{"compound": "Co2CrS4", "space_group": "P-42m", "method": "HSE06 hybrid DFT", "remark": "doubtful: it includes the strain energy of another functional's geometry", "formation energy per atom [eV per atom]": -0.45}
{"compound": "CsAgCl2", "space_group": "P4/nmm", "method": "mBEEF", "remark": "doubtful: it includes the strain energy of another functional's geometry", "formation energy per atom [eV per atom]": -1.47}
{"compound": "MoW3S6", "space_group": "Pm", "method": "DFT (PBEsol)", "formation energy per atom [eV per atom]": -0.68}
{"compound": "Sc4ZrRu5", "space_group": "P4/mmm", "method": "PET-OMAD-S (machine-learned potential)", "formation energy per atom [eV per atom]": -0.56}
{"compound": "Y5Ir4Ni", "space_group": "P4/mmm", "method": "SevenNet-l3i5 (machine-learned potential)", "formation energy per atom [eV per atom]": -0.72}
{"compound": "SrCaF2", "space_group": "R-3m", "method": "DFT (PBEsol)", "formation energy per atom [eV per atom]": -2.90}
{"compound": "Mn5Cr3Co4Ge4", "space_group": "P-43m", "method": "MACE-MPA-0 (machine-learned potential)", "formation energy per atom [eV per atom]": -0.16}
{"compound": "RuRh3", "space_group": "I4/mmm", "method": "r2SCAN meta-GGA", "formation energy per atom [eV per atom]": 0.03}
{"compound": "In2PbF4", "space_group": "I4/mmm", "method": "vdW-DF3-opt1", "formation energy per atom [eV per atom]": -2.06}
{"compound": "Pb4Se3Te", "space_group": "Fmmm", "method": "vdW-DF-cx", "remark": "doubtful: it includes the strain energy of another functional's geometry", "formation energy per atom [eV per atom]": -0.56}
{"compound": "Ca3RhCu", "space_group": "Pmmn", "method": "rVV10", "remark": "doubtful: it includes the strain energy of another functional's geometry", "formation energy per atom [eV per atom]": -0.29}
{"compound": "Pb3Hg3SeTe2S3", "space_group": "Cm", "method": "MS0", "remark": "doubtful: it includes the strain energy of another functional's geometry", "formation energy per atom [eV per atom]": -0.19}
{"compound": "BaPtGaPbGe", "space_group": "Aem2", "method": "DFT (PBEsol)", "formation energy per atom [eV per atom]": -0.61}
{"compound": "Ba3SrNb2O9", "space_group": "P-3m1", "method": "r2SCAN meta-GGA", "formation energy per atom [eV per atom]": -3.23}
{"compound": "Ni2Si3", "space_group": "P-4c2", "method": "DFT (PBEsol)", "formation energy per atom [eV per atom]": -0.28}
{"compound": "ScAlTaNbO8", "space_group": "Cm", "method": "DFT-LDA", "remark": "doubtful: it includes the strain energy of another functional's geometry", "formation energy per atom [eV per atom]": -3.35}
{"compound": "Ti2Ta2Zn", "space_group": "Fmmm", "method": "HSE06 hybrid DFT", "remark": "doubtful: it includes the strain energy of another functional's geometry", "formation energy per atom [eV per atom]": -0.01}
{"compound": "TiNbMo", "space_group": "P3m1", "method": "rVV10", "remark": "doubtful: it includes the strain energy of another functional's geometry", "formation energy per atom [eV per atom]": -0.07}
{"compound": "ScRhPtSn", "space_group": "I-4m2", "method": "DFT-LDA", "remark": "doubtful: it includes the strain energy of another functional's geometry", "formation energy per atom [eV per atom]": -0.92}
{"compound": "Zn2In3", "space_group": "P4/mbm", "method": "MACE-MPA-0 (machine-learned potential)", "remark": "doubtful: it relaxed to a cell whose proportions differ from the given one's by over 8%", "formation energy per atom [eV per atom]": 0.07}
{"compound": "Y2STeSe", "space_group": "Cm", "method": "DFT-LDA", "remark": "doubtful: it includes the strain energy of another functional's geometry", "formation energy per atom [eV per atom]": -1.76}
{"compound": "La2Ir2Al2Ga", "space_group": "C2/m", "method": "DFT (PBEsol)", "formation energy per atom [eV per atom]": -0.75}
{"compound": "Tl4ZrSe4", "space_group": "C2/m", "system": "freestanding sheet, 1 ML", "method": "vdW-DF", "remark": "doubtful: it includes the strain energy of another functional's geometry", "formation energy per atom [eV per atom]": -0.70}
{"compound": "Hf3CP", "space_group": "Cmcm", "method": "PET-OMAD-S (machine-learned potential)", "formation energy per atom [eV per atom]": -1.11}